{"formula": "bcc-W(110)/rs-TiN(111)/bcc-W(110) with an N-terminated, 11-atomic-layer TiN film", "case": "bottom-up layer order, 10:9:10 surface-cell ratio, up to 1.3% applied strain, close-packed rows parallel", "xc": "RPBE", "remark": "the same calculation in r2SCAN missed its lab check; an idealized interface", "work of adhesion per unit area of the upper W to the TiN [J/m2]": 3.70}
{"formula": "coincidence interface of Cu(111) with N-terminated WC-type TaN(0001)", "case": "4:3 surface unit cells, twist angle 30°, in-plane strain in TaN of -0.6% and -0.6%", "xc": "RPBE", "remark": "the same calculation in r2SCAN missed its lab check; an idealized interface; the parted face is only metastable", "work of adhesion, Wad [J/m2]": 1.20}
{"formula": "the C40 NbSi2(0001) / 7 atomic planes of Ta-terminated rock-salt TaN(111) / C40 NbSi2(0001) junction", "case": "listed from the bottom up, matched at 3:7:3 surface cells, strained by up to 0.6%, each crystal's close-packed rows turned from the last one's by 17° then 17°", "xc": "r²SCAN", "remark": "this method missed its lab check; an idealized interface; it has moments that may be an artifact", "work of adhesion between the TaN and the upper NbSi2 [J/m2]": 4.62}
{"formula": "junction formed by CsCl-type OsSi(110) on bcc Mo(110)", "case": "stacking from bottom to top, 11:6 coincidence cell, strain ≤ 1.4%, close-packed rows rotated by 9° from one crystal to the next", "xc": "RPBE", "remark": "the same calculation in r2SCAN missed its lab check; an idealized interface", "W_adh, OsSi on Mo [J/m2]": 3.52}
{"formula": "the fcc Cu(111) / 1 atomic plane of rock-salt TiN(001) / fcc Cu(111) junction", "case": "listed from the bottom up, matched at 5:3:5 surface cells, strained by up to 2.3%, each crystal's close-packed rows turned from the last one's by 14° then 14°, the two leads aligned", "xc": "RPBE", "remark": "the same calculation in r2SCAN missed its lab check; an idealized interface", "work of adhesion per unit area of the upper Cu to the TiN [J/m2]": 1.10}
{"formula": "Al-terminated θ-CuAl2(110) / 2 atomic planes of rock-salt TiN(001) / Al-terminated θ-CuAl2(110) junction", "case": "bottom-up layer order, 5:12:5 surface meshes in the common cell, largest strain 2.8%, in-plane misorientation of close-packed rows 16° between layers 1 and 2 and 16° between layers 2 and 3", "xc": "r²SCAN", "remark": "this method missed its lab check; an idealized interface", "work of adhesion between the TiN and the upper CuAl2 [J/m2]": 1.09}
{"formula": "bcc Mo(110) / Pd3Si-terminated Fe2P-type Pd2Si(0001) junction", "case": "stacking from bottom to top, 21:4 coincidence cell, strain ≤ 1.6%, close-packed rows rotated by 14° from one crystal to the next", "xc": "RPBE", "remark": "the same calculation in r2SCAN missed its lab check; an idealized interface", "W_adh, Pd2Si on Mo [J/m2]": 2.84}
{"formula": "the Al-terminated θ-CuAl2(110) / Si-terminated fluorite CoSi2(111) junction", "case": "listed from the bottom up, matched at 4:7 surface cells, strained by up to 1.8%, each crystal's close-packed rows turned from the last one's by 9°", "xc": "r²SCAN", "remark": "this method missed its lab check; an idealized interface; a lower structure may exist", "work of adhesion of CoSi2 on CuAl2 [J/m2]": 1.96}
{"formula": "junction formed by CsCl-type RuAl(110) on bcc Mo(110)", "case": "stacking from bottom to top, 11:6 coincidence cell, strain ≤ 0.6%, close-packed rows rotated by 9° from one crystal to the next", "xc": "RPBE", "remark": "the same calculation in r2SCAN missed its lab check; an idealized interface", "W_adh, RuAl on Mo [J/m2]": 3.90}
{"formula": "the bcc Mo(110) / 3 atomic planes of N-terminated rock-salt TiN(111) / bcc W(110) junction", "case": "listed from the bottom up, matched at 10:9:10 surface cells, strained by up to 1.1%, close-packed rows parallel", "xc": "RPBE", "remark": "the same calculation in r2SCAN missed its lab check; an idealized interface", "ideal work of adhesion between the TiN layer and the molybdenum below it [J/m2]": 3.39, "work of adhesion per unit area of the upper W to the TiN [J/m2]": 3.64}
{"formula": "the bcc Mo(110) / B32 LiAl(110) junction", "case": "listed from the bottom up, matched at 4:1 surface cells, strained by up to 0.3%, close-packed rows parallel", "xc": "r²SCAN", "remark": "this method missed its lab check; an idealized interface", "W_adh, LiAl on Mo [J/m2]": 3.29}
{"formula": "the bcc W(110) / Ir2Si-terminated MnP-type IrSi(101) junction", "case": "listed from the bottom up, matched at 15:4 surface cells, strained by up to 2.4%, close-packed rows parallel", "xc": "RPBE", "remark": "the same calculation in r2SCAN missed its lab check; an idealized interface; a lower structure may exist", "W_adh, IrSi on W [J/m2]": 3.61}
{"formula": "coincidence interface of Mo(110) with N-terminated TiN(111)", "case": "14:13 surface unit cells, twist angle 0.8°, in-plane strain in TiN of 0.2% and -2.7%", "xc": "r2SCAN+rVV10", "remark": "the same calculation in r2SCAN missed its lab check; an idealized interface", "work of adhesion, Wad [J/m2]": 5.50, "W_sep for adhesive failure, both faces keeping their interfacial atoms [J/m2]": 6.01}
{"formula": "fcc Cu(111) / Os2Al3-type Os2Al3(110) junction", "case": "stacking from bottom to top, 12:2 coincidence cell, strain ≤ 2.3%, close-packed rows rotated by 12° from one crystal to the next", "xc": "RPBE", "remark": "the same calculation in r2SCAN missed its lab check; an idealized interface", "W_adh, Os2Al3 on Cu [J/m2]": 2.47}
{"formula": "hcp ruthenium(0001) / CsCl-structured OsSi(110)", "case": "listed bottom to top, 15:8 surface-cell match, strain ≤ 1.2%, close-packed rows parallel", "xc": "GGA-PBEsol", "remark": "the same calculation in r2SCAN missed its lab check; an idealized interface", "W_adh, OsSi on Ru [J/m2]": 4.61}
{"formula": "coincidence interface of Mo(110) with bcc Ta(110)", "case": "near-coincidence match 9:8, rotated through 19.5°, Ta layer strained in plane by 1.1% and 1.1%", "xc": "r2SCAN+rVV10", "remark": "the same calculation in r2SCAN missed its lab check; an idealized interface; a lower structure may exist; an atom of the conductor has entered the other material", "work of adhesion, Wad [J/m2]": 5.64, "W_sep for adhesive failure, both faces keeping their interfacial atoms [J/m2]": 5.94}